Simulation summary

Formula	System	Functional	Remark	Result
BF3(ads) on Si0.5Ge0.5(100)-(2×1)-H, with two H per dimer, one on each atom	coverage 0.82 per nm², intact	r2SCAN+rVV10	one random arrangement of the alloy	shortest nonbonded B···H distance between adsorbate B and surface H 2.45 angstrom; largest change in B–F bond distance upon adsorption 0.006 angstrom
B2H6 adsorbed on 4H-SiC(0001), with one H on each top Si atom	coverage 1.02 per nm², intact	r2SCAN+rVV10	-	shortest nonbonded B···H distance between adsorbate B and surface H 2.94 angstrom; largest change in B–H bond distance upon adsorption 0.002 angstrom